DFT results

We ran HSE on the MnMo₂V₆(010) surface (C2/m) (film thickness 6.4 Å) and found that its work function φ is 4.99 eV.